Relaxed structures from a DFT study of these cases:
- an As vacancy with added 2 F near the interface of Al2O3 on Ga-terminated GaAs(001)
- an As vacancy near the interface of Al2O3 on Ga-terminated GaAs(001)

They can include metastable forms and reference structures, such as a clean host or a free molecule. Learned potentials proposed many of the starting structures, and made any amorphous part.

A periodic cell (Al56As47F2Ga56H2O95, charge -1), relaxed in r2SCAN:
258
Lattice="11.3358 0 0 0 11.3358 0 -0.0466 0.1965 31.2178" pbc="T T T"
O 1.717 4.088 0.246
Ga 8.646 8.693 0.153
Ga 2.566 8.818 0.231
Ga 8.147 2.74 0.263
Ga 5.774 5.498 0.318
Ga 0.111 11.248 0.305
Ga 5.252 0.469 0.488
Ga 2.84 2.9 0.983
As 9.793 4.292 1.374
As 1.239 7.154 1.467
As 7.038 7.263 1.474
As 4.08 10.057 1.7
As 9.867 10.055 1.73
As 1.306 1.331 1.902
As 6.94 1.459 1.873
As 4.344 4.442 1.949
Ga 8.427 5.733 2.909
Ga 11.186 2.958 2.983
Ga 2.662 5.837 3.033
Ga 11.262 8.527 3.047
Ga 5.578 8.597 2.992
Ga 8.41 0.03 3.193
Ga 5.666 2.96 3.33
Ga 2.746 11.34 3.289
As 1.287 4.343 4.436
As 9.809 7.118 4.434
As 4.127 7.227 4.448
As 9.802 1.555 4.488
As 6.952 9.945 4.523
As 4.158 1.502 4.602
As 7.098 4.43 4.56
As 1.281 9.92 4.574
Ga 11.2 0.088 5.9
Ga 2.685 2.935 5.93
Ga 11.221 5.736 5.897
Ga 5.546 5.799 5.884
Ga 8.39 8.518 5.905
Ga 5.565 0.059 5.979
Ga 8.43 2.937 5.965
Ga 2.741 8.568 5.968
As 1.264 1.498 7.332
As 6.991 1.502 7.338
As 4.137 4.365 7.294
As 1.302 7.148 7.331
As 9.787 9.988 7.297
As 9.833 4.335 7.366
As 6.954 7.156 7.357
As 4.121 10.002 7.385
Ga 5.538 2.924 8.717
Ga 2.724 5.75 8.748
Ga 11.214 8.588 8.733
Ga 2.653 0.074 8.778
Ga 8.392 0.064 8.752
Ga 11.205 2.9 8.796
Ga 8.37 5.713 8.774
Ga 5.553 8.592 8.789
As 4.08 1.537 10.105
As 1.305 4.335 10.147
As 9.811 7.152 10.13
As 9.783 1.465 10.204
As 6.963 4.27 10.183
As 4.105 7.181 10.174
As 1.218 10.008 10.218
As 6.984 10.011 10.17
Ga 5.498 0.133 11.491
Ga 5.542 5.736 11.541
Ga 2.676 2.917 11.578
Ga 11.229 5.744 11.568
Ga 2.65 8.576 11.616
Ga 8.44 8.572 11.565
Ga 11.14 0.085 11.723
Ga 8.347 2.822 11.666
As 4.078 4.376 12.935
As 6.973 7.154 12.895
As 4.127 10.036 12.894
As 9.852 4.283 12.957
As 6.846 1.411 13.066
As 1.296 1.541 13.052
As 1.243 7.15 13.053
As 9.674 9.988 13.145
Ga 8.431 5.752 14.251
Ga 5.711 8.754 14.291
Ga 7.463 10.634 14.318
Ga 2.805 0.123 14.376
Ga 5.439 2.977 14.365
Ga 2.797 5.819 14.449
Ga 11.203 2.941 14.539
Ga 11.226 8.642 14.505
As 6.98 4.402 15.59
As 9.75 1.354 15.682
As 9.787 7.075 15.841
As 4.168 7.36 15.767
As 1.512 10.007 15.784
As 3.998 1.698 15.914
As 1.36 4.379 15.933
F 7.003 11.195 16.173
Ga 8.319 2.875 16.877
Ga 0.117 0.241 16.988
Ga 5.634 5.861 16.989
Ga 5.724 0.705 17.226
Ga 0.181 6.013 17.327
Ga 2.316 2.767 17.593
Ga 8.361 7.888 17.599
Ga 2.735 8.6 17.582
O 6.936 1.941 17.929
O 1.016 7.675 17.892
H 4.923 4.871 17.991
O 6.715 7.095 17.966
F 7.926 9.573 18.016
O 1.263 1.269 18.191
O 11.214 10.378 18.446
O 8.754 3.716 18.458
O 4.356 8.388 18.647
O 4.881 11.238 18.652
O -0.026 5.083 18.922
Al 11.252 8.675 18.871
O 2.839 3.884 19.01
O 9.696 7.742 18.996
O 2.375 10.021 19.174
Al 7.573 2.509 19.512
Al 5.876 7.645 19.517
Al 1.152 11.305 19.525
Al 10.062 3.917 19.686
Al 4.041 9.745 19.777
Al 5.282 0.78 20.091
O 6.409 3.833 20.095
Al 4.419 4.047 20.073
Al 1.42 4.762 20.122
O 4.989 6.099 20.25
O 6.986 0.766 20.325
O 1.924 6.604 20.293
O 9.133 2.388 20.375
O 0.36 3.186 20.37
O 7.395 6.964 20.413
O 6.081 9.306 20.478
Al 8.972 7.649 20.633
O 4.409 2.229 20.666
O 0.131 8.669 20.657
Al 7.245 5.257 20.813
O 10.928 11.335 20.762
O 9.081 4.984 20.871
O 1.9 0.892 20.995
Al 3.514 6.72 21.032
O 8.811 9.355 21.093
O 3.822 8.476 21.177
Al 7.396 10.486 21.163
O 4.326 11.026 21.16
O 3.14 4.664 21.269
Al 9.76 1.161 21.352
Al 0.643 7.099 21.439
Al 10.462 9.845 21.587
Al 0.93 2.203 21.667
O 0.366 5.309 21.675
Al 3.441 1.183 21.789
O 9.974 7.161 22.092
O 8.624 0.231 22.227
Al 5.065 9.29 22.22
Al 10.048 5.276 22.407
O 6.798 5.236 22.539
O 10.803 1.85 22.636
O 2.185 2.765 22.817
O 6.524 10.338 22.833
O 3.583 6.564 22.914
Al 3.005 4.496 23.023
O 6.064 7.885 23.039
O 1.105 7.688 23.06
O 6.713 2.129 23.251
O 9.064 3.871 23.321
Al 5.418 6.2 23.321
O 10.79 9.714 23.333
O 4.021 0.868 23.443
Al 7.271 3.814 23.502
O 4.656 4.377 23.615
O 3.774 9.426 23.611
Al 7.69 0.348 23.737
Al 10.704 7.633 23.837
Al 2.708 7.933 23.799
Al 9.874 2.465 24.006
O 10.674 5.835 24.051
Al 7.162 8.881 24.081
O 1.526 0.709 24.281
Al 5.368 1.643 24.258
Al 3.112 10.913 24.449
Al 0.412 10.692 24.477
Al 1.568 2.59 24.604
O 2.057 4.459 24.559
O 8.27 10.205 24.582
O 8.802 7.82 24.689
O 8.783 1.406 24.837
O 11.186 3.089 24.977
O 1.796 9.714 25.025
O 5.317 6.293 25.079
O 6.441 0.511 25.199
O 6.842 4.223 25.152
Al 5.028 4.465 25.4
Al 10.894 4.807 25.413
O 4.71 2.657 25.516
O 2.369 7.201 25.484
Al 9.511 9.397 25.501
O 11.051 8.189 25.581
O 6.134 8.968 25.622
O 10.635 10.796 25.828
O 4.007 11.41 25.939
Al 2.268 5.476 26.016
Al 1.367 8.481 26.228
O 9.41 5.132 26.34
Al 5.87 7.347 26.338
Al 7.808 1.161 26.406
O 2.053 2.32 26.373
Al 5.663 10.537 26.363
Al 8.977 7.112 26.495
Al 3.727 1.745 26.599
O 3.775 4.87 26.648
Al 7.621 4.578 26.709
O 0.652 5.24 26.748
O 7.356 6.515 26.817
O 7.937 2.79 27.04
O 8.894 8.926 27.095
O 4.628 7.242 27.585
Al 10.552 11.1 27.555
O 6.689 11.507 27.608
O 9.086 0.694 27.802
Al 0.877 2.313 27.761
O 6.068 4.535 27.793
O 2.101 9.027 27.761
O 4.842 9.845 27.845
O 0.715 0.569 28.019
O 10.685 3.168 27.991
O 9.959 6.927 27.991
Al 10.409 5.183 28.099
O 4.363 1.693 28.22
Al 4.523 5.544 28.257
Al 9.025 2.657 28.431
Al 3.76 8.545 28.393
O 11.017 9.713 28.516
O 8.642 4.52 28.759
Al 9.665 8.558 28.761
Al 4.84 11.325 28.764
Al 1.434 10.364 28.915
O 1.869 2.849 29.115
O 3.055 5.383 29.128
Al 7.696 11.462 29.213
Al 6.962 4.865 29.288
O 3.032 11.299 29.286
Al 3.141 1.728 29.529
O 0.109 5.358 29.579
O 5.698 6.046 29.724
O 8.421 9.845 29.704
Al 1.721 4.585 29.79
O 8.286 1.85 29.876
O 3.521 8.48 30.071
O 6.011 11.455 30.083
H 10.756 0.94 30.379
O 9.775 7.727 30.463
O 1.176 10.149 30.699
O 6.882 4.213 30.916
O 3.931 1.975 31.058
Ga 10.85 6.26 31.136

A periodic cell (Al56As47F2Ga56H2O95, charge -1), relaxed in r2SCAN:
258
Lattice="11.3358 0 0 0 11.3358 0 -0.0466 0.1965 31.2178" pbc="T T T"
Ga 8.658 8.697 0.15
Ga 2.584 8.817 0.226
Ga 8.164 2.743 0.253
O 1.716 4.071 0.252
Ga 5.795 5.494 0.309
Ga 0.132 11.246 0.306
Ga 5.269 0.467 0.483
Ga 2.856 2.894 0.982
As 9.814 4.29 1.37
As 1.261 7.149 1.46
As 7.06 7.256 1.473
As 4.105 10.05 1.699
As 9.889 10.052 1.728
As 1.331 1.321 1.909
As 6.964 1.457 1.865
As 4.365 4.435 1.94
Ga 8.453 5.73 2.906
Ga 11.211 2.954 2.978
Ga 2.686 5.83 3.022
Ga 11.288 8.522 3.038
Ga 5.605 8.588 2.992
Ga 8.441 0.035 3.185
Ga 5.692 2.954 3.319
Ga 2.777 11.332 3.29
As 1.319 4.334 4.433
As 9.841 7.113 4.432
As 4.153 7.209 4.446
As 9.839 1.548 4.493
As 6.991 9.943 4.512
As 4.195 1.493 4.601
As 7.126 4.419 4.556
As 1.313 9.906 4.572
Ga 11.245 0.079 5.902
Ga 2.724 2.927 5.925
Ga 11.255 5.729 5.889
Ga 5.574 5.78 5.882
Ga 8.435 8.529 5.897
Ga 5.606 0.045 5.97
Ga 8.463 2.932 5.961
Ga 2.769 8.548 5.963
As 1.323 1.479 7.335
As 7.033 1.485 7.334
As 4.171 4.341 7.309
As 1.338 7.127 7.338
As 6.984 7.168 7.326
As 9.848 9.977 7.313
As 9.868 4.333 7.36
As 4.163 9.977 7.368
Ga 8.451 0.065 8.747
Ga 5.574 2.884 8.724
Ga 8.404 5.749 8.731
Ga 11.257 2.894 8.768
Ga 2.758 5.732 8.762
Ga 5.578 8.565 8.783
Ga 11.275 8.572 8.759
Ga 2.724 11.382 8.774
As 4.168 1.452 10.143
As 6.981 4.322 10.116
As 9.827 7.158 10.14
As 7.029 9.989 10.142
As 9.845 1.476 10.19
As 1.343 4.306 10.151
As 4.142 7.163 10.198
As 1.334 9.965 10.239
Ga 2.724 2.844 11.543
Ga 8.413 2.953 11.545
Ga 11.257 5.745 11.546
Ga 5.549 5.698 11.564
Ga 8.402 8.554 11.572
Ga 5.615 11.381 11.561
Ga 2.772 8.561 11.72
Ga 11.233 11.391 11.656
As 6.934 1.589 12.923
As 4.073 4.284 12.933
As 6.997 7.098 12.924
As 1.367 1.462 13.031
As 9.889 4.304 12.962
As 1.25 7.118 13.051
As 4.313 9.977 13.077
As 9.767 9.962 13.061
Ga 8.43 0.284 14.294
Ga 8.516 5.779 14.333
Ga 2.895 0.116 14.433
Ga 5.443 2.922 14.405
Ga 11.312 2.941 14.447
Ga 2.538 5.498 14.413
Ga 5.661 8.433 14.509
Ga 11.215 8.575 14.534
F 6.987 11.251 15.532
As 6.985 4.38 15.598
As 4.048 6.914 15.607
As 1.601 9.901 15.747
As 9.9 1.45 15.806
As 9.547 7.356 15.931
As 4.127 1.571 16.008
As 1.083 4.388 16.031
Ga 7.175 8.446 16.477
Ga 8.213 2.812 16.9
Ga 0.216 11.406 16.994
Ga 5.578 5.739 17.057
Ga 5.878 0.297 17.25
Ga 2.865 8.193 17.251
Ga 2.247 2.756 17.532
F 6.973 9.994 17.641
Ga 10.97 6.492 17.779
O 6.496 7.25 17.774
O 6.982 1.701 17.905
O 1.163 7.693 17.904
H 4.904 4.809 18.127
O 1.218 1.258 18.157
O 8.623 3.634 18.475
O 11.099 10.429 18.49
O 4.178 8.392 18.585
O 4.686 11.124 18.639
O 11.17 5.014 18.881
O 2.735 3.775 19.069
O 10.266 7.663 19.119
Al 0.442 8.868 19.072
O 2.024 9.998 19.381
Al 7.465 2.412 19.53
Al 5.96 7.746 19.463
Al 0.988 11.449 19.598
Al 9.912 3.883 19.712
Al 3.709 9.648 19.758
Al 1.252 4.738 20.03
Al 5.21 0.553 20.083
Al 4.343 3.742 20.067
O 6.276 3.772 20.06
O 7.55 6.984 20.136
O 6.91 0.669 20.317
O 0.239 3.143 20.344
O 5.222 6.29 20.31
O 1.931 6.492 20.318
O 9.01 2.356 20.42
Al 9.126 7.62 20.468
O 6.118 9.281 20.482
O 4.372 2.034 20.644
Al 7.029 5.369 20.708
O 10.875 11.366 20.809
O 8.985 4.977 20.858
O 0.313 8.758 20.875
O 1.827 0.967 21.016
Al 3.591 6.61 20.991
O 8.869 9.329 20.986
O 3.759 8.404 21.145
Al 7.421 10.42 21.177
O 4.196 10.881 21.174
O 3.42 4.664 21.279
Al 9.708 1.174 21.399
Al 0.647 7.072 21.483
Al 10.468 9.841 21.626
Al 0.876 2.28 21.702
O 0.328 5.255 21.651
Al 3.383 1.078 21.792
O 10.006 7.157 22.051
O 8.6 0.178 22.234
Al 5.018 9.263 22.163
Al 9.978 5.277 22.371
O 6.756 5.262 22.484
O 10.758 1.879 22.662
O 2.157 2.835 22.81
O 6.495 10.314 22.821
O 3.584 6.516 22.919
Al 3.062 4.512 23.022
O 6.032 7.88 23.029
O 1.1 7.611 23.127
O 6.693 2.128 23.227
O 9.02 3.879 23.311
Al 5.418 6.196 23.33
O 4.003 0.855 23.436
O 10.749 9.707 23.39
Al 7.226 3.834 23.451
O 3.733 9.4 23.595
Al 7.656 0.349 23.737
O 4.69 4.342 23.661
Al 10.686 7.617 23.84
Al 2.713 7.885 23.795
Al 9.839 2.503 24.033
O 10.627 5.82 24.027
Al 7.12 8.89 24.067
Al 5.347 1.663 24.242
O 1.516 0.727 24.255
Al 0.4 10.715 24.49
Al 3.096 10.893 24.455
Al 1.564 2.623 24.601
O 2.082 4.48 24.564
O 8.229 10.21 24.59
O 8.8 7.828 24.673
O 8.761 1.408 24.833
O 11.179 3.111 24.979
O 6.857 4.227 25.132
O 5.316 6.29 25.09
O 1.77 9.745 25.064
O 6.414 0.522 25.187
Al 5.046 4.457 25.435
Al 10.903 4.831 25.405
O 4.716 2.648 25.537
O 2.392 7.214 25.506
Al 9.503 9.408 25.47
O 11.038 8.162 25.6
O 6.111 8.968 25.617
O 10.615 10.809 25.832
O 3.992 11.4 25.938
Al 2.283 5.487 26.023
Al 1.359 8.479 26.232
O 9.424 5.139 26.345
Al 5.875 7.348 26.342
Al 7.792 1.171 26.399
O 2.048 2.32 26.367
Al 5.653 10.541 26.354
Al 8.997 7.131 26.486
Al 3.717 1.734 26.598
Al 7.638 4.59 26.683
O 3.779 4.869 26.672
O 0.66 5.258 26.745
O 7.373 6.526 26.804
O 7.944 2.8 27.036
O 8.903 8.939 27.084
O 6.684 0.176 27.598
O 4.638 7.243 27.594
Al 10.543 11.098 27.557
O 9.079 0.697 27.807
Al 0.879 2.31 27.759
O 6.083 4.546 27.776
O 2.099 9.019 27.773
O 4.843 9.847 27.843
O 0.711 0.566 28.018
O 10.694 3.17 27.989
O 9.955 6.931 27.999
Al 10.416 5.189 28.095
O 4.36 1.689 28.218
Al 4.533 5.547 28.266
Al 9.033 2.661 28.425
Al 3.763 8.547 28.392
O 11.016 9.717 28.524
O 8.662 4.519 28.768
Al 9.665 8.561 28.754
Al 4.844 11.325 28.761
Al 1.433 10.362 28.912
O 1.872 2.845 29.115
O 3.084 5.369 29.167
Al 7.704 11.465 29.201
Al 6.98 4.866 29.275
O 3.034 11.296 29.288
Al 3.145 1.724 29.529
O 0.124 5.362 29.575
O 5.722 6.049 29.719
O 8.424 9.845 29.702
Al 1.731 4.578 29.797
O 8.296 1.853 29.874
O 3.546 8.477 30.075
O 6.02 11.457 30.077
H 10.776 0.95 30.39
O 9.787 7.731 30.466
O 1.188 10.143 30.701
O 6.896 4.211 30.906
O 3.942 1.968 31.057
Ga 10.861 6.265 31.127

A periodic cell (Al56As47F2Ga56H2O95, charge +1), relaxed in r2SCAN:
258
Lattice="11.3358 0 0 0 11.3358 0 -0.0466 0.1965 31.2178" pbc="T T T"
Ga 8.667 8.703 0.163
Ga 2.578 8.828 0.239
Ga 8.164 2.747 0.26
O 1.729 4.097 0.26
Ga 5.793 5.516 0.316
Ga 0.133 11.267 0.307
Ga 5.272 0.481 0.492
Ga 2.866 2.915 0.982
As 9.81 4.307 1.386
As 1.254 7.169 1.475
As 7.055 7.286 1.482
As 4.096 10.076 1.708
As 9.889 10.082 1.734
As 1.331 1.352 1.912
As 6.959 1.481 1.88
As 4.363 4.467 1.949
Ga 8.454 5.767 2.905
Ga 11.22 2.993 2.981
Ga 2.69 5.869 3.028
Ga 5.604 8.632 2.997
Ga 11.29 8.561 3.041
Ga 8.448 0.071 3.19
Ga 2.779 0.037 3.292
Ga 5.698 2.998 3.321
As 1.319 4.385 4.445
As 9.838 7.161 4.438
As 9.839 1.598 4.502
As 4.152 7.26 4.458
As 6.988 9.997 4.526
As 4.193 1.547 4.605
As 7.126 4.47 4.562
As 1.31 9.957 4.578
Ga 11.252 0.14 5.896
Ga 2.73 2.991 5.923
Ga 5.583 5.843 5.878
Ga 11.261 5.792 5.889
Ga 8.432 8.578 5.891
Ga 5.618 0.124 5.97
Ga 8.47 2.997 5.96
Ga 2.772 8.615 5.964
As 1.325 1.551 7.339
As 4.174 4.421 7.313
As 6.993 7.221 7.346
As 9.834 10.047 7.303
As 7.025 1.586 7.359
As 9.869 4.404 7.37
As 1.333 7.204 7.352
As 4.176 10.054 7.366
Ga 8.45 0.146 8.722
Ga 5.581 3.012 8.747
Ga 11.249 8.654 8.741
Ga 2.757 0.146 8.752
Ga 11.262 2.972 8.761
Ga 2.772 5.817 8.752
Ga 8.418 5.812 8.752
Ga 5.588 8.643 8.765
As 1.35 4.397 10.142
As 7.032 10.077 10.136
As 4.173 1.577 10.157
As 9.834 1.553 10.184
As 6.983 4.442 10.204
As 9.819 7.244 10.17
As 4.158 7.256 10.2
As 1.338 10.062 10.184
Ga 5.614 0.14 11.52
Ga 2.738 2.987 11.55
Ga 11.278 5.826 11.531
Ga 11.293 0.174 11.593
Ga 8.402 2.989 11.567
Ga 5.588 5.898 11.643
Ga 2.725 8.644 11.64
Ga 8.391 8.663 11.575
As 4.126 4.423 12.943
As 9.863 4.407 12.928
As 1.341 1.619 13.025
As 6.924 1.583 13.018
As 1.295 7.19 13.044
As 9.896 9.996 12.999
As 4.173 10.157 12.971
As 6.965 7.394 13.111
Ga 8.695 0.383 14.116
Ga 8.472 5.859 14.271
Ga 2.816 0.244 14.413
Ga 5.45 3.044 14.413
Ga 11.276 3.08 14.423
Ga 2.752 5.77 14.435
Ga 11.305 8.642 14.532
Ga 5.339 8.73 14.543
As 6.996 4.487 15.57
As 9.9 1.537 15.825
As 1.603 9.991 15.771
F 6.027 10.27 15.848
As 9.813 7.127 15.861
As 4 7.241 15.915
As 4.072 1.708 15.961
As 1.359 4.36 15.964
Ga 8.177 2.885 16.859
Ga 0.217 0.14 16.996
Ga 5.642 5.865 17.038
Ga 5.72 0.383 17.143
Ga 0.143 5.993 17.348
Ga 2.339 2.722 17.62
Ga 8.313 7.979 17.564
Ga 2.655 8.573 17.717
F 7.973 9.74 17.673
O 7.002 1.674 17.801
O 6.68 7.182 17.95
O 0.939 7.667 17.917
H 4.987 4.813 17.99
O 1.268 1.218 18.189
O 8.691 3.63 18.434
O 11.189 10.354 18.444
O 4.835 11.15 18.638
O 4.307 8.328 18.668
O 11.255 5.032 18.91
Al 11.164 8.655 18.893
O 2.826 3.868 18.998
O 9.579 7.788 18.986
O 2.341 9.96 19.206
Al 7.543 2.352 19.469
Al 5.83 7.583 19.556
Al 1.117 11.259 19.577
Al 10.022 3.832 19.673
Al 4.032 9.684 19.816
O 6.389 3.727 20.032
Al 5.212 0.736 20.066
Al 4.387 4.006 20.091
Al 1.377 4.723 20.139
O 4.928 6.01 20.224
O 6.923 0.717 20.288
O 9.128 2.269 20.297
O 0.34 3.133 20.35
O 1.882 6.566 20.293
O 7.347 6.859 20.399
O 6.062 9.256 20.453
Al 8.897 7.6 20.649
O 4.355 2.185 20.653
O 0.068 8.611 20.66
Al 7.232 5.139 20.794
O 10.9 11.256 20.774
O 9.055 4.88 20.857
O 1.863 0.855 21.002
Al 3.471 6.649 21.049
O 8.753 9.303 21.113
O 4.281 10.986 21.146
O 3.832 8.402 21.183
Al 7.346 10.449 21.183
O 3.085 4.614 21.277
Al 9.741 1.1 21.354
Al 0.594 7.046 21.45
Al 10.41 9.781 21.617
Al 0.905 2.179 21.678
O 0.324 5.253 21.664
Al 3.404 1.146 21.81
O 9.922 7.091 22.079
O 8.572 0.196 22.21
Al 5.043 9.213 22.267
Al 10.009 5.21 22.409
O 6.761 5.15 22.51
O 10.771 1.814 22.623
O 2.172 2.711 22.822
O 6.48 10.286 22.831
O 3.552 6.51 22.92
Al 2.982 4.451 23.041
O 6.061 7.82 23.038
O 1.066 7.634 23.061
O 6.681 2.067 23.253
O 9.031 3.813 23.312
Al 5.4 6.134 23.328
O 10.761 9.664 23.347
O 4.001 0.804 23.445
Al 7.24 3.749 23.508
O 4.636 4.332 23.617
O 3.745 9.363 23.616
Al 7.665 0.304 23.749
Al 2.665 7.878 23.821
Al 10.665 7.571 23.862
Al 9.853 2.42 24.014
O 10.648 5.774 24.044
Al 7.157 8.816 24.096
O 1.506 0.658 24.286
Al 5.344 1.576 24.273
Al 0.394 10.64 24.489
Al 3.093 10.857 24.463
Al 1.551 2.54 24.624
O 2.037 4.409 24.57
O 8.259 10.151 24.56
O 8.79 7.772 24.689
O 8.764 1.357 24.837
O 11.167 3.045 24.974
O 1.776 9.655 25.029
O 5.299 6.246 25.081
O 6.431 0.458 25.208
O 6.823 4.178 25.152
Al 5.01 4.415 25.41
Al 10.879 4.763 25.424
O 4.687 2.609 25.512
O 2.341 7.15 25.497
Al 9.494 9.359 25.51
O 11.03 8.139 25.595
O 6.12 8.923 25.622
O 10.617 10.756 25.837
O 3.996 11.364 25.942
Al 2.253 5.426 26.034
O 9.396 5.103 26.344
Al 5.852 7.303 26.341
Al 1.346 8.434 26.253
Al 7.796 1.126 26.421
O 2.038 2.277 26.385
Al 5.657 10.491 26.379
Al 8.964 7.072 26.513
Al 3.713 1.7 26.609
Al 7.607 4.543 26.71
O 3.764 4.823 26.656
O 0.635 5.199 26.756
O 7.34 6.476 26.816
O 7.933 2.759 27.039
O 8.875 8.888 27.1
O 4.61 7.208 27.584
Al 10.546 11.072 27.564
O 6.685 11.472 27.616
O 9.08 0.667 27.812
Al 0.871 2.283 27.783
O 6.059 4.501 27.802
O 2.097 8.995 27.773
O 4.839 9.812 27.86
O 0.709 0.538 28.03
O 10.681 3.142 28.001
O 9.943 6.894 28.009
Al 10.4 5.152 28.114
O 4.361 1.66 28.223
Al 4.515 5.512 28.262
Al 9.02 2.633 28.434
Al 3.755 8.511 28.406
O 11.014 9.68 28.517
O 8.638 4.491 28.762
Al 9.659 8.531 28.768
Al 4.838 11.293 28.779
Al 1.431 10.34 28.922
O 1.867 2.827 29.132
O 3.043 5.369 29.127
Al 7.697 11.444 29.222
Al 6.961 4.851 29.29
O 3.032 11.278 29.303
Al 3.147 1.708 29.538
O 0.103 5.337 29.591
O 5.697 6.035 29.722
O 8.427 9.832 29.713
Al 1.717 4.568 29.798
O 8.287 1.837 29.887
O 3.529 8.468 30.089
O 6.015 11.442 30.094
H 10.782 0.971 30.39
O 9.785 7.722 30.479
O 1.174 10.145 30.71
O 6.904 4.229 30.931
O 3.946 1.979 31.062
Ga 10.862 6.259 31.14
